Formula; System; Functional; Ionization energy [eV]
ZrSSe; two-dimensional (2D) nanosheet; GGA-PBE; 5.84